DFT results

Task: estimate the r²SCAN result for the (100) surface of VAu3 (P4/nmm) (4.7 Å film).
Answer: N(E) within ~0.2 eV of E_F 0.284 states/eV per atom

Task: estimate the optB88-vdW result for Cu₃Al₄ (R3̄m, #166).
Answer: N(E) within ~0.2 eV of E_F 0.325 states/eV per atom